- Ge(100)-2×1 with each dimer capped by one OH and one H and all OH aligned along one side of the row, etch step (*Ge)2(*GeH)Ge(OH) + HF(g) + HF(g) → (*Ge)(*GeH)GeF(OH) + *GeH + HF(g) (HF breaking the Ge-Ge back bond, with a second HF as the proton's relay), at the Ge that starts bonded to O at 1.80, Ge at 2.44, Ge at 2.45 and Ge at 2.52 Å, whose 2.44 Å bond breaks, 1.28 nm² cell: HSE06-D3(BJ)//r2SCAN+rVV10 with a ωB97M-V cluster correction (remark: r2SCAN+rVV10 missed its lab check on barriers; the relay never takes the proton) intrinsic activation barrier (referenced to the adsorbed reactants) 2.22 eV, relative TS energy (separated reactants = 0) 0.68 eV, reverse barrier from the adsorbed products 1.27 eV